{"formula": "trigonal Eu2H3F", "sg": "P-3m1", "xc": "mTASK", "maximum local spin moment [Bohr magnetons]": 6.779}
{"formula": "MnCoSn2", "sg": "P6/mmm", "case": "spins 120° order", "xc": "DFT (r2SCAN)", "maximum local spin moment [Bohr magnetons]": 3.311}